Calculated properties

Crystal	Space group	Case	Theory	Remark	Result
Zr3NbS8 (zirconium niobium sulfide)	R-3m	-	DFT (LDA)	-	electronic density of states near the Fermi level (within about 0.4 eV) 0.356 states/eV per atom
intermetallic Ba2Zn4In3Sn	P-4m2	lithium dopant on a zinc site (site 2 of 3), 1/16 substitution	hybrid DFT (HSE06)	-	electronic density of states near the Fermi level (within about 0.4 eV) 0.370 states/eV per atom
ZrPd6Si4 (zirconium palladium silicide)	P-6m2	platinum dopant on a palladium site (11-fold site), 1/36 substitution	r²SCAN+SOC	-	electronic density of states near the Fermi level (within about 0.4 eV) 0.375 states/eV per atom
Ir3PtNi4Si8	Pm	neutral Si vacancy (site 6 of 8), 32-atom cell	hybrid DFT (HSE06)	-	electronic density of states near the Fermi level (within about 0.4 eV) 0.221 states/eV per atom
intermetallic Ni2AgAl3	P3m1	neutral nickel vacancy (6-fold site), 24-atom supercell	optB86b-vdW	-	electronic density of states near the Fermi level (within about 0.4 eV) 0.502 states/eV per atom
intermetallic IrCu8	I4/mmm	neutral antisite iridium on the copper sublattice (next to 11 Cu and 1 Ir), 27-atom supercell	DFT (r2SCAN)	-	electronic density of states near the Fermi level (within about 0.4 eV) 0.530 states/eV per atom
CaB2NbO6	R-3	-	DFT-PBEsol	-	electronic density of states near the Fermi level (within about 0.4 eV) 0.677 states/eV per atom
intermetallic Mn2CoGa	F-43m	platinum dopant on a cobalt site, 1/8 substitution	DFT-PBEsol	doubtful	electronic density of states near the Fermi level (within about 0.4 eV) 0.579 states/eV per atom; spin polarization near the Fermi level 48.81 %; cell spin magnetic moment 17.05 μ_B; maximum spin magnetic moment on a single atom 2.644 μ_B
intermetallic HfCoAl	P31m	neutral antisite hafnium on the aluminum sublattice, 27-atom supercell	HSE03	-	electronic density of states near the Fermi level (within about 0.4 eV) 0.519 states/eV per atom
intermetallic Fe5GaAl2	I4/mmm	neutral antisite aluminum on the gallium sublattice, 32-atom supercell	optB88-vdW	-	electronic density of states near the Fermi level (within about 0.4 eV) 1.022 states/eV per atom; spin polarization near the Fermi level -25.80 %; cell spin magnetic moment 17.11 μ_B; maximum spin magnetic moment on a single atom 2.121 μ_B
FeCoNiGa	I-4m2	-	DFT (r2SCAN)	-	electronic density of states near the Fermi level (within about 0.4 eV) 0.479 states/eV per atom; spin polarization near the Fermi level -23.71 %; maximum spin magnetic moment on a single atom 2.923 μ_B
intermetallic CaLaPdCu	F-43m	-	DFT-PBEsol	-	electronic density of states near the Fermi level (within about 0.4 eV) 0.628 states/eV per atom
intermetallic VRuCoPt	Pmmm	neutral platinum vacancy, 32-atom supercell	HSEsol	-	electronic density of states near the Fermi level (within about 0.4 eV) 0.442 states/eV per atom
intermetallic NbMn	Pm-3m	-	PBEsol+SOC	-	electronic density of states near the Fermi level (within about 0.4 eV) 0.522 states/eV per atom
copper germanium telluride	P1	neutral antisite tellurium on the germanium sublattice (site 1 of 4), 24-atom supercell	DFT (LDA)	-	electronic density of states near the Fermi level (within about 0.4 eV) 0.305 states/eV per atom
intermetallic NbW7	R-3m	neutral antisite tungsten on the niobium sublattice, 32-atom supercell	SG4	-	electronic density of states near the Fermi level (within about 0.4 eV) 0.423 states/eV per atom